First-principles data

## Al7BN8 (space group Cm), Fe on B's site, an ordered alloy
DD-RSH-CAM results
shortest Fe–N bond length, q = -3: 2.07 Å
displacement of Fe from the lattice site in charge state -3: 0.10 Å